Simulation summary

formula & space group & system & functional & density of states within about 0.4 eV of the Fermi energy [states/eV per atom] & pair binding energy (negative = bound) [eV] \\
\hline
Ti₇WSn₂C₄P₂ & Cm & near pair & PBEsol & 0.381 & -0.135 \\